{"formula": "monoclinic HfO2", "case": "P_O center, charge 0, spin 1/2, on the O site with 3 Hf at a mean 2.08 Å, about C1 symmetry, nucleus: Hf with 6 O at 2.03 to 2.24 Å and 1 P at 2.75 Å, 2.75 Å from the atom with the most spin", "xc": "PBEsol on HSE06 geometries", "remark": "this charge is never the stable one", "spin density integrated over the atom's Voronoi cell [electrons]": 0.036}
{"formula": "sinoite (Si2N2O)", "case": "nearest-neighbor F_O–Vac_N pair, charge -1, spin 1/2, about C1 symmetry, nucleus: Si with 1 O at 1.64 Å, 2 N at 1.74 to 1.76 Å and 1 Si at 2.52 Å, 3.6 Å from the atom with the most spin", "xc": "r2SCAN on HSE06 geometries", "spin density integrated over the atom's Voronoi cell [electrons]": 0.093}
{"formula": "β-Si3N4", "case": "Au_i center, charge -2, spin 1/2, about Cs symmetry, nucleus: Au with 4 Si at 2.54 to 2.68 Å and 7 N at 2.65 to 2.88 Å, part of the defect, 2.68 Å from the atom with the most spin", "xc": "DD-PBE0 on HSE06 geometries", "remark": "this charge is never the stable one", "spin density integrated over the atom's Voronoi cell [electrons]": 0.091}
{"formula": "4H-SiC", "case": "nearest-neighbor Si_C–Vac_C pair, 4H polytype, charge -1, spin 1/2, on the quasi-cubic site of C and the quasi-cubic site of C, about C1 symmetry, nucleus: Si with 4 Si at 2.17 to 2.22 Å, part of the defect, 3.35 Å from the atom with the most spin", "xc": "DD-PBE0 on HSE06 geometries", "spin density integrated over the atom's Voronoi cell [electrons]": 0.005}
{"formula": "diamond cubic Si", "sg": "Fd-3m", "case": "interstitial Ta, charge +2, spin 3/2, about Td symmetry, nucleus: Si with 4 Si at 2.34 to 2.44 Å and 1 Ta at 2.49 Å, 2.49 Å from the atom with the most spin, mean of 4 alike", "xc": "HSE06", "remark": "sensitive to the k-mesh", "spin density integrated over the atom's Voronoi cell [electrons]": 0.073, "s-projected spin magnetization within the atom's PAW sphere [electrons]": -0.004, "local p-channel spin population (PAW-sphere projection) [electrons]": -0.007, "Nd↑ − Nd↓ in the atom's PAW sphere [electrons]": 0.019}
{"formula": "zinc-blende SiGe", "case": "Si_i center, an ordered alloy, charge +1, spin 1/2, about C1 symmetry, nucleus: Si with 1 Si at 2.34 Å and 3 Ge at 2.40 to 2.41 Å, 3.39 Å from the atom with the most spin", "xc": "PBEsol on HSE06 geometries", "remark": "this charge is never the stable one; sensitive to the k-mesh", "spin density integrated over the atom's Voronoi cell [electrons]": 0.021}
{"formula": "α-quartz SiO2", "case": "nearest-neighbor C_O–Cu_i pair, charge 0, spin 1/2, about C1 symmetry, nucleus: C with 2 Si at 1.76 Å and 1 Cu at 1.82 Å, part of the defect and with the most spin", "xc": "r2SCAN on HSE06 geometries", "spin density integrated over the atom's Voronoi cell [electrons]": 0.688}
{"formula": "HfZrO4", "sg": "Pc", "case": "Si on Hf's site, polar orthorhombic phase, Hf and Zr in alternate (001) planes, charge +1, spin 1/2, about C1 symmetry, nucleus: Hf with 7 O at 2.04 to 2.22 Å, 2.04 Å from the atom with the most spin", "xc": "DD-PBE0 on HSE06 geometries", "spin density integrated over the atom's Voronoi cell [electrons]": -0.017}